Within vdW-DF2, ordered Mg<sub>0.2</sub>Zn<sub>0.8</sub>Se (space group I-4m2) is found to have a computed band gap of 0.87 eV.
AlGaAsSb (space group R3m) was studied in DFT-PBEsol, where its computed band gap equals 0.00 eV.
Within HISS, VRuSi (vanadium ruthenium silicide) (space group I4mm) (with the lattice vectors of MoRuSi) is found to have a computed band gap of 0.00 eV.
Within LAK, HfCo4Pt (space group F-43m) is found to have a computed band gap of 0.00 eV.